{"compound": "FeGa₁₂", "space_group": "Im3̄, cubic", "system": "in the FeAl₁₂ lattice", "method": "DFT-PBEsol", "density of states within about 0.4 eV of the Fermi level [states/eV per atom]": 0.370}
{"compound": "Ti₄Ir₂Co₄NiPtAl₄", "space_group": "I4̄2m, tetragonal", "system": "[001] axis strained uniaxially by -2%", "method": "DFT-r2SCAN", "density of states within about 0.4 eV of the Fermi level [states/eV per atom]": 0.333, "spin polarisation near the Fermi level [%]": 69.16, "largest spin moment on one atom [μB]": 1.456, "energy relative to the unstrained cell [meV/atom]": 3.460, "uniaxial stress, positive in tension [GPa]": -4.091}